{"compound": "germanium-I", "system": "N_Ge-In_Ge pair, at the measured lattice, charge -1, spin 1/2, about C3v symmetry, nucleus: Ge with 4 Ge at 2.45 to 2.47 Å, 6.36 Å from the atom with the most spin, mean of 6 alike", "method": "hybrid DFT (HSE06)", "remark": "the cell is far too small for this state; sensitive to the k-mesh; the isotropic part lacks core polarization", "⁷³Ge isotropic HF parameter a [MHz]": -17.7, "⁷³Ge anisotropic hf coupling A_aniso (A∥ = A_iso + 2A_aniso) [MHz]": -0.42}